Computed values

formula & case & method & remark & result \\
\hline
O vacancy decorated with 2 F atoms near the amorphous HfO2/amorphous In2O3 interface & distance from interface 1 into the amorphous HfO2: 0.0 Å & HSE & one site in one model & net spin moment (charge state 0) 0.00 μB \\
substitutional Si at the C site near the interface between SiO2 and the polar faces of 4H-SiC & 3.8 Å deep in 4H-SiC from interface 1, SiO2 on the (0001) Si face, 4-fold Si-coordinated site & HSE & one site in one model & net spin moment (charge state +1) 1 μB; length of the Si atom's shortest bond, to Si (charge state +1) 2.175 Å; intrinsic atomic orbital (IAO) charge of the Si atom (charge state +1) -0.10 e; largest Hirshfeld spin of one atom, on Si (charge state +1) 0.23 μB \\
O vacancy decorated with 2 H atoms near the amorphous SiO2/amorphous InGaZnO4 interface & distance from interface 1 into the amorphous SiO2: 5.6 Å & HSE & one site in one model & net spin moment (charge state +2) 0.00 μB \\
V_O–H complex near the a-Al2O3/a-InGaZnO4 interface & distance from interface 2 into the amorphous Al2O3: 0.4 Å & HSE & one site in one model; the passivant doesn't stay bonded at the defect & net spin moment (charge state +3) 0.00 μB; length of the H atom's shortest bond, to O (charge state +3) 0.966 Å; intrinsic atomic orbital (IAO) charge of the H atom (charge state +3) 0.39 e \\
oxygen vacancy near the SiO2/Si(110) interface & 2.6 Å from interface 2 in a-SiO2, coordinated by 2 Si & HSE & one site in one model & net spin moment (charge state 0) 0.00 μB; shortest distance across the vacancy, Si-Si (charge state 0) 2.31 Å \\
O vacancy decorated with 2 H atoms near the amorphous Al2O3/amorphous In3GaZn2O8 interface & distance from interface 1 into the amorphous Al2O3: 0.4 Å & HSE & one site in one model & net spin moment (charge state +2) 0.00 μB \\
interstitial H inside the layer in free-standing monolayer 2H-MoS2 & - & HSE & the same atoms are lower as another defect; such sites, shapes and spins missed their lab check & net spin moment (charge -1) 2 μB; distance from the H atom to its nearest neighbour, Mo (charge -1) 1.78 Å; Bader charge of the H atom (charge -1) -0.18 e \\
La on W's site in free-standing monolayer 2H-WSe2 & - & HSE & such sites, shapes and spins missed their lab check & net spin moment (charge -2) 1 μB; distance from the La atom to its nearest neighbour, Se (charge -2) 2.80 Å; Bader charge of the La atom (charge -2) 1.53 e \\
a-Al2O3/a-InGaZn4O7 interface with a nearby oxygen vacancy & 2.6 Å from interface 2 in a-InGaZn4O7, coordinated by 3 In & HSE & one site in one model & net spin moment (charge state +1) 1 μB; shortest distance across the vacancy, In-In (charge state +1) 3.19 Å; largest Hirshfeld spin of one atom, on In (charge state +1) 0.17 μB \\